r2SCAN meta-GGA predicts that LaYSc4 (space group Cmcm) has a bulk modulus B_0 of 44 GPa.
r2SCAN meta-GGA gives orthorhombic calcium titanium oxide CaTi₂O₅ (space group Pbam) a bulk modulus B_0 of 142 GPa.
r2SCAN+rVV10 predicts that orthorhombic As₂Se₃ (space group Pnma) has a bulk modulus B_0 of 25 GPa. Experiment gives As2Se3 (amorphous) a bulk modulus of 14.37 GPa (298 K, adiabatic).
r2SCAN meta-GGA gives monoclinic intermetallic Co₈Ni₃ (space group C2/m) a bulk modulus B_0 of 220 GPa.
r2SCAN meta-GGA predicts that orthorhombic intermetallic TiIrGa₂ (space group Cmcm) has a bulk modulus B_0 of 159 GPa.
r2SCAN meta-GGA gives orthorhombic intermetallic Tb₃Zn₁₁ (space group Immm) a bulk modulus B_0 of 85 GPa.
r2SCAN meta-GGA gives orthorhombic intermetallic Ba₃Pd₃Sn (space group Cmcm) a bulk modulus B_0 of 43 GPa.
r2SCAN meta-GGA predicts that tetragonal intermetallic Ba₄Mg₃In (space group P4/mmm) has a bulk modulus B_0 of 18 GPa.
r2SCAN+rVV10 predicts that PdSb2S4 (space group P21/c) has a bulk modulus B_0 of 34 GPa.
r2SCAN+U+rVV10 gives rhombohedral Mn₃GeBr₈ (space group R-3m) a bulk modulus B_0 of 21 GPa.
r2SCAN meta-GGA predicts that hexagonal intermetallic Zr₂Mn₃Al (space group P6₃/mmc) has a bulk modulus B_0 of 90 GPa.
r2SCAN meta-GGA gives monoclinic Cu₂HgSnSe₂S₂ (space group C2) a bulk modulus B_0 of 65 GPa.
r2SCAN meta-GGA predicts that tetragonal intermetallic CoNi₂Cu (space group P4/mmm) has a bulk modulus B_0 of 200 GPa.
r2SCAN meta-GGA predicts that rhombohedral barium rhodium silicide BaRh₁₂Si₆ (space group R-3m) has a bulk modulus B_0 of 164 GPa.
r2SCAN meta-GGA gives tetragonal intermetallic Sr₂Au₄ZnAl₃ (space group P-4m2) a bulk modulus B_0 of 80 GPa.
r2SCAN meta-GGA predicts that tetragonal LaNi₂GeSb (space group P4/nmm) has a bulk modulus B_0 of 113 GPa.